Computed values

Stillinger-Weber (force field) run on Hg4ZnS5 (I-4m2, tetragonal) finished: mean atomic volume = 24.0 Å³/atom
DFT-HSE06 run on CoCuSnBi(11-20) surface (P3m1, trigonal), film thickness 4.1 Å finished: calculated bandgap energy = 0.00 eV